Simulation summary

- rock-salt ZnTe: CHGNet 0.3.0 (machine-learned potential) longitudinal acoustic velocity (polycrystalline average) 2.962 km/s, polycrystalline transverse sound velocity 1.250 km/s, θ_D from elastic constants 145.4 K; vs experiment: ZnTe (F-43m): longitudinal speed of sound 3.8 km/s (298 K); ZnTe (phase not stated): Debye temperature 220 K (calorimetric, T to 0 limit, from fit to heat capacity data)
- LiCaSn2 (F-43m): PW91 density of electronic states g(E) within roughly 0.2 eV on either side of the Fermi level 0.472 states/eV per atom, average electron speed at the Fermi level 5.598 10⁵ m/s